Calculated properties

formula; system; theory; mean Bader net atomic charge on gallium [e]; mean Bader net atomic charge on hafnium [e]; mean Bader net atomic charge on zirconium [e]; mean Bader net atomic charge on oxygen [e]
Ga-doped antipolar orthorhombic Pbca Hf0.5Zr0.5O2 with 6.25% Ga on the cation sites and 1.56% charge-compensating O vacancies on the O sites; epitaxially strained to the (111) plane of the polar phase at +2% biaxial strain, in its own lowest-energy orientation, single Hf15Zr15Ga2O63 SQS; r²SCAN+rVV10; 1.99; 2.73; 2.69; -1.35